Calculated properties

At the r²SCAN+rVV10 level, the etch step *GeCl2 + HCl(g) → *GeCl2-Cl + H (on 1 O) (HCl splitting its H-Cl bond; once the site has reacted with 2 HCl) on clean (110) face of GeO2 in the tetragonal rutile structure (1.07 nm² cell) (remark: sensitive to the slab's thickness) shows a Ge-Cl distance at the transition state (a bond that the reaction forms) of 2.59 Å, a chlorine–hydrogen separation in the transition state for the bond that breaks of 1.56 Å and a lower bound on the imaginary frequency of the transition state of 542 cm-1. At the TASK on r²SCAN geometries level, GaAs (F-43m) with Ca on 6.25% of the Ga sites (1.4×10²¹ cm⁻³) (periodic array of neutral dopants, at the undoped r2SCAN lattice, no spin-orbit coupling) (remark: not checked against measurements) shows a doping-induced shift of the lowest sublevel of the split valence band edge of -0.736 eV, a spectral weight in the lowest-energy level arising from valence band edge splitting of 8 %, a dopant-induced energy shift of the second-lowest-lying state split from the valence-band edge of 0.095 eV and a spectral weight (SW) of the second lowest of the levels split from the top of the valence band of 88 %. At the PBEsol on rescaled r²SCAN geometries level, an unsupported 4.1-nm-thick nanosheet with (001) faces, made of TaAs (I41md, #109) (28 atomic layers, unlike faces with the top one Ta-terminated) (remark: not checked against measurements; the relaxation wasn't fully converged) shows a per-atom excess energy E_exc vs. bulk (0 K) of 0.125 eV per atom and an excess energy normalized by the nominal surface area at 0 K of 2.39 J/m². At the LAK on r²SCAN geometries level, an H atom (neighbours In at 1.74 Å (which has 4 O); nearest O at 2.60 and 2.67 Å) at an O vacancy with one H 2.1 Å away (charge -1; as H on metal; the missing O was bonded to 2 In and 1 Ga; the metals nearest to the vacant site are Ga at 1.6 Å, In at 2.0 Å, In at 2.2 Å, In at 3.7 Å and Ga at 3.7 Å) in amorphous In-Ga oxide (In:Ga = 1:1) (remark: such values missed their lab check, which had only other elements; a learned potential made the glass; it may ionize in a larger cell; metals trap two of the electrons, and in HSE06 such forms are almost never as stable as charge +1) shows an electric quadrupole coupling constant C_Q of the ²H nucleus of 0.060 MHz and an electric field gradient asymmetry parameter of 0.17. According to DFT (PBEsol), O migration in bulk Al (remark: the same calculation in r2SCAN missed its lab check) has a Qd, including any defect formation of 1.04 eV. At the HISS level, N substituting for O near the a-Al2O3/a-InGa3Zn2O8 interface (1.2 Å into the amorphous Al2O3 from interface 1, at a site bonded to 2 Al + 1 Ga) (remark: one site in one model; a metastable level in HSE06; not converged with the cell's size; the same calculation in HSE06 missed its lab check) shows a Fermi level above the amorphous InGa3Zn2O8 VBM at which charge states +2 and +1 have equal formation energy of 2.04 eV. According to rev-vdW-DF2, the band of the O-H stretch of weakly hydrogen-bonded OH bonded to Si (the highest in wavenumber of 3 such; one mode per cell) at the reacting site after the step Hf-O-H* + HfCl4 → Hf-O-HfCl3* + HCl (earlier: HfCl4 binds at O-H and loses Cl as HCl, then H2O replaces the grafted group's Cl with OH, releasing HCl (three times)) on α-cristobalite SiO2(101) with 4.9 single silanols per nm² (1.6 nm² cell) (remark: the product may have lower forms) has a mean length of the bonds involved in the stretch of 0.978 Å. According to r2SCAN meta-GGA, an O atom (bonded to 3 In and 1 Zn; to 3 In without the defect; 3.19 Å from the defect) at an O vacancy (charge +2; the missing O was bonded to 3 In; nearest metals In at 2.3 Å, In at 2.5 Å, In at 2.8 Å, In at 3.0 Å and In at 3.1 Å) in amorphous mixed oxide of indium, gallium and zinc in the atomic proportions 4:1:1 (remark: such values missed their lab check; a learned potential made the glass) has a ¹⁷O quadrupole coupling C_Q (eQV_zz/h) of 3.06 MHz and an electric field gradient asymmetry parameter of 0.27. According to rev-vdW-DF2//r²SCAN+rVV10, the reaction Al(dmae)2* + F* → Al vacancy + AlF(dmae)2(g) (dmae = 2-dimethylaminoethoxide) at a top Al atom (originally bonded to 3 F and 3 O) on fluorinated α-Al2O3(0001), with 10.2 F per nm² (in a rebuilt form of the surface, 1.37 nm² cell) (remark: not checked against measurements; the surface has many rebuilt forms, and lower ones may exist) has a desorption energy of the etching product of 5.64 eV. At the r²SCAN+rVV10//rev-vdW-DF2 level, H2 on ruthenium(10-15) with a Me-amd precoverage of 2.4 per nm² (1.69 nm² cell, Me-amd: N,N'-dimethylacetamidinate) (remark: the same calculation in rev-vdW-DF2 missed its lab check on clean surfaces; an adsorbed state may be short-lived; it may split as it lands) shows a chemisorption or physisorption energy (negative if bound) of -0.59 eV. At the r2SCAN meta-GGA level, a vacancy of O next to interstitial H in monoclinic HfO2 (P21/c) (on the O site with 3 Hf neighbours at a mean 2.08 Å, net spin 0 μB at charge +3 and 1 μB at charge +2) (remark: one charge is never the lowest (negative U); the pair isn't bound at some charges) shows a generalised configuration coordinate offset ΔQ between the +3 and +2 charge states of 3.64 amu^½ Å and a maximum displacement of any atom between the q = +3 and q = +2 geometries of 0.22 Å. At the LAK on r²SCAN geometries level, an O atom (bonded to 1 Ga and 2 Zn; 3.91 Å from the defect) at an O vacancy (charge 0; the missing O was bonded to 1 Ga and 3 Zn; nearest metals Ga at 1.4 Å, Zn at 2.0 Å, Zn at 2.4 Å, Zn at 2.5 Å and Ga at 3.4 Å) in amorphous Ga-Zn-O with Ga:Zn = 1:2 (remark: such values missed their lab check; a learned potential made the glass; includes a lasting rearrangement of the glass) shows a ¹⁷O quadrupole coupling C_Q (eQV_zz/h) of 4.96 MHz. According to PBEsol on HSE06 geometries, a W-on-Hf substitution neighboring a Mg-on-Hf substitution in HfZrO4 (Pc, #7) (polar orthorhombic phase, Hf and Zr in alternate (001) planes, charge -2, spin 1, about C1 symmetry, nucleus: O with 1 W at 2.02 Å and 2 Zr at 2.06 to 2.16 Å, 2.02 Å from the atom with the most spin) has a ¹⁷O hyperfine coupling (Axx + Ayy + Azz)/3 of 1.59 MHz, an anisotropic ¹⁷O hyperfine coupling constant b (A∥ = a + 2b) of 2.57 MHz, an e²qQ/h for ¹⁷O of -2.48 MHz and a spin density integrated over the atom's Voronoi cell of 0.071 electrons. At the CCSD(T)//ωB97X-D3(BJ) level, the gas-phase dissociative ionization e⁻ + MnCp2 → MnCp + Cp⁺ + 2 e⁻ (remark: not checked against measurements; a large triples correction; a ground state's spin is unsure) shows a reaction threshold energy from thermochemistry at 0 K of 11.43 eV. At the HISS level, N_O near the SiO2/Al0.25Ga0.75N heterointerface on the polar faces (5.5 Å into the amorphous SiO2 from interface 2, the N face, (000-1), of Al0.25Ga0.75N against SiO2, at a site bonded to 2 Si) (remark: one site in one model; not converged with the cell's size; an unsure charge correction; the same calculation in HSE06 missed its lab check) shows a +3/+2 CTL relative to the Al0.25Ga0.75N VBM of 0.62 eV. At the rev-vdW-DF2 level, the reaction Co(iPr-dad)2* → Co(CH3CH(CH3)NCHCNCH(CH3)CH3)(iPr-dad)* + H* on Si-terminated CoSi2(111) precovered with 4.0 I per nm² (1.49 nm² cell, iPr-dad: 1,4-diisopropyl-1,4-diazabutadiene) shows a length of the breaking C-H bond in the transition state of 1.43 Å, a transition-state imaginary-mode wavenumber with immobile slab atoms, sign dropped of 1037 cm-1, a q_ads(TS), net Bader charge of -0.31 e and a change in forward activation energy on including zero-point energy of -0.23 eV. At the PBEsol on HSE06 geometries level, a Sc-on-Zr substitution neighboring a Nb-on-Zr substitution in m-ZrO2 (charge +1, spin 1/2, about C1 symmetry, nucleus: Zr with 7 O at 2.04 to 2.27 Å, 2.18 Å from the atom with the most spin) (remark: a lower, rearranged state exists; the isotropic part is numerically unsure by about 3 MHz; the isotropic part lacks core polarization) shows a ⁹¹Zr Fermi contact term A_iso of 7.04 MHz. According to PBEsol on r²SCAN geometries, V substituting for Ru at the (110) antiphase boundary in RuAl (Pm-3m, #221) (with a shift of 1/2[1-11], after sliding sideways from the ideal structure) (remark: not checked against measurements; the guest's magnetic state differs between sites; this method finds another magnetic state) has an E_seg at the site nearest the fault plane, negative for binding of -0.232 eV. At the HSE06 band edges on the r²SCAN+rVV10 line-up level, a shorted capacitor of polar (Pca21) HfO2 (001) between N-ended HfN(111) electrodes (8 cation planes thick, rock-salt HfN strained to fit the film, abrupt single-domain model, polarization counted from cubic fluorite) (remark: this method missed its lab check; the electrode is strained by up to 5.8%; an electrode reconstructed) shows an electron injection barrier at the electrode from which the polarization points away of 2.74 eV, an electron barrier height for polarization directed toward the interface of 3.02 eV, a φBp at the interface where P points from the electrode into the film of 3.47 eV and an EF − EV at the interface that the polarisation points towards of 3.19 eV. According to rev-vdW-DF2, the Si3H8(a) + F(a) → SiH3SiH2SiH2(a) + HF(a) step on the Si termination of HfSi(210) (axis lengths b < c < a) (remark: the barrier may be too low, as DFT didn't follow the whole path) has a length of the breaking Si-H bond in the transition state of 2.23 Å, a H–F distance in the transition state, forming bond of 1.18 Å, a transition-state imaginary-mode wavenumber with immobile slab atoms, sign dropped of 1025 cm-1, a q_ads(TS), net Bader charge of -1.36 e and a change in forward activation energy on including zero-point energy of -0.11 eV. At the optB88-vdW//rev-vdW-DF2 level, scission of surface-bound CCF2 into surface-bound CF2 and a carbon adatom on Rh(100) (remark: not checked against measurements) shows a ΔE of reaction with adsorbates at infinite separation of -0.56 eV. According to G0W0@ωB97X-D3(BJ)//ωB97X-D3(BJ), gaseous AlBr3(C2H4) (name: tribromo(ethylene)aluminium) has an ionization energy of occupied level 1, counted from the highest, degenerate levels grouped of 10.4 eV. According to LAK on r²SCAN geometries, a Ga atom (bonded to 5 O at 1.89 to 2.05 Å) in amorphous In-Ga-O with In:Ga = 1:5 (defect-free, quenched sample 8) (remark: such values missed their lab check; a learned potential made the glass) has a ⁷¹Ga QCC (C_Q) of 16.0 MHz. According to LAK with a full core hole on r²SCAN geometries, an O atom (neighbours Ga at 1.78 Å (which has 4 O), Ga at 1.83 Å (4 O), Zn at 2.00 Å (4 O)) in amorphous Ga-Zn-O with Ga:Zn = 1:5 (defect-free, quenched sample 1, 1 eV broadening, energy scale calibrated to ZnO's measured peak) (remark: such values missed their lab check; a learned potential made the glass) has an E_onset (O K-edge, σ = 0.25 Mb) of 532.35 eV, an absorption-weighted mean photon energy ⟨E⟩ at the O K edge from 528 to 548 eV of 538.90 eV, an O K-edge XAS peak position (1st of 4 peaks) of 534.4 eV, an E_peak (O K-edge XAS, 2nd of 4 peaks) of 536.7 eV, an O K-edge XANES peak position (peak 3 of 4) of 541.0 eV and a position of the 4th of 4 absorption peaks at the O K edge of 544.8 eV. At the r²SCAN+rVV10 level, t-HfO2 (space group P42/nmc) with 3.12% Sr on cation sites, 1.56% compensating V_O and 1.56% uncompensated V_O, each per O site (stress-free, one quasi-random Hf31SrO62 cell) (remark: this method missed its lab check; the tetragonal cell is distorted, and is tetragonal only on average) shows an E − E_Pca2_1 of 45.2 meV per formula unit. According to B3LYP-D4/C-PCM, Ga–N oxidation by Br2(aq) in GaN modeled as the GaCl2(H2O)-NH2 cluster (3 further explicit waters, etchant at 1 mol/L, multistep oxidation) (remark: this method missed its lab check; a lower path may exist; rough, as its top isn't a saddle; the metal has fewer neighbors than in many solids, so may react far more easily than its film; the metal may hold too few waters; ωB97M-V's barriers on metals are below measured ones) has a Gibbs free energy at 25 °C of the upper point relative to the lower point (points taken from the ωB97M-V barrier) of 87.3 kJ mol⁻¹. At the B3LYP-D4/C-PCM level, the intermediate in the aqueous oxidation of the Si-Ge bond of SiH(GeH3)(OH)-GeH3 (a cluster model of SiGe) by H2O2 with NH3 (3 further explicit waters, etchant at 1 mol/L, its parts already together, multistep oxidation; at this point: adduct) shows a Si–Ge distance to the leaving group of 2.406 Å. According to LAK on r²SCAN geometries, an O atom (bonded to 4 In; 3.64 Å from the defect) at an O vacancy holding two H (charge +2; as one H on metal and a hydroxyl; the missing O was bonded to 1 In and 2 Zn; nearest metals Zn at 1.9 Å, Zn at 2.0 Å, In at 2.1 Å, In at 3.3 Å and Ga at 3.4 Å) in amorphous mixed oxide of indium, gallium and zinc in the atomic proportions 3:1:2 (remark: such values missed their lab check; a learned potential made the glass) has a ¹⁷O quadrupole coupling C_Q (eQV_zz/h) of 2.79 MHz. At the r²SCAN+rVV10//rev-vdW-DF2 level, solid C10H20ClN2Sb (SMILES CC(C)(C)[N]1C=C[N](C(C)(C)C)[Sb]1[Cl]) (molecular crystal, space group Pbca, 8 formula units per primitive cell) (remark: the same calculation in rev-vdW-DF2 missed its lab check on differences between like compounds; the crystal's bond lengths may be wrong, to judge by measurements; the molecule's bonding changes as it leaves the crystal) shows a static sublimation energy without vibrational contributions of 117.7 kJ mol⁻¹ and a latent heat of sublimation at 298 K of 112.1 kJ mol⁻¹. At the r2SCAN meta-GGA level, an O atom (bonded to 3 In and 1 Ga; 3.82 Å from the defect) at interstitial H (charge +1; as a hydroxyl; nearest metals In at 2.5 Å, In at 2.7 Å, In at 2.7 Å, In at 2.8 Å and In at 2.9 Å) in amorphous In-Ga-O with In:Ga = 2:1 (remark: not checked against measurements; a learned potential made the glass; without the cell's charged background, about 0.2 eV higher per unit of positive charge; with the core hole its sign may differ) shows a ΔEB(O 1s, initial state) with respect to the pristine-film O average of 0.84 eV and a defect-induced initial-state shift in the O 1s binding energy of the same atom of 0.09 eV. At the rev-vdW-DF2 level, the reaction CoH(tmeda)Cl* → Co(tmeda)Cl* + H* on Co(0001) (tmeda: tetramethylethylenediamine) (remark: this method puts whole depositions too far uphill; a pose with a barely broken bond is lower) shows a ΔE of reaction with adsorbates at infinite separation of 0.09 eV. According to r2SCAN meta-GGA, one B atom captured by the Ti monovacancy in Ti2AlN (P63/mmc, #194) (B next to 4 Al and 5 Ti, one Al atom moved from its own site to a site of Ti) (remark: rough, from a coarse k-mesh) has a defect relaxation volume of -7.9 Å³.